Simulation summary

## V_O + H + F complex near the a-HfO2/a-InGa3Zn2O8 interface, 0.7 angstroms inside the InGa3Zn2O8 (amorphous) from interface 1
r2SCAN meta-GGA results
remark: one site in one model; one charge is only metastable; the passivant doesn't stay bonded at the defect; the same calculation in HSE06 missed its lab check
Fermi level above the amorphous InGa3Zn2O8 VBM at which charge states +2 and +1 have equal formation energy: 3.20 eV

## near-interface W_Ga in an a-Al2O3/a-InGa3Zn2O8 stack, 6.3 angstroms inside the InGa3Zn2O8 (amorphous) from interface 1
HISS results
remark: one site in one model; the glass itself may hold the carrier; the same calculation in HSE06 missed its lab check
Fermi level above the amorphous InGa3Zn2O8 VBM at which charge states +2 and +1 have equal formation energy: 3.40 eV